DFT results

A15 Mo₃Si (Pm3̄n) by BLYP → near-Fermi-level density of states (DOS, window half-width ≈ 0.4 eV) 0.497 states/eV per atom
Ir₃Al₄ (R3̄m), (0001) surface, 6.7 Å slab by r²SCAN+rVV10+SOC → near-Fermi-level density of states (DOS, window half-width ≈ 0.2 eV) 0.403 states/eV per atom
Sr₂Zn₂As₃ (C2/m), Cd replacing Zn (site 1 of 2), on 1 of 12 sublattice sites by PBEsol → calculated HOMO-LUMO gap 0.030 eV
Sc₂Se₃ (R3̄m), sheet, layer count 1 by r²SCAN+D3(BJ) → electron affinity χ 4.87 eV